DFT results

[r²SCAN] BaPtSn (P2_13, No. 198): ΔH_f = -0.96 eV per atom